LDA run on O3-sodium titanium disulfide finished: density of states within about 0.2 eV of the Fermi level = 0.689 states/eV per atom, mean Fermi velocity = 2.855 10⁵ m/s
HISS run on Au₂Ca₃Sr₄ [#12] finished: density of states within about 0.2 eV of the Fermi level = 0.742 states/eV per atom
r2SCAN run on NiAs-type SnIr(010), thickness t = 10.3 Å finished: density of states within about 0.2 eV of the Fermi level = 0.368 states/eV per atom
r2SCAN run on GaCoZr₂(110) [#11], thickness t = 9.1 Å finished: density of states within about 0.2 eV of the Fermi level = 0.924 states/eV per atom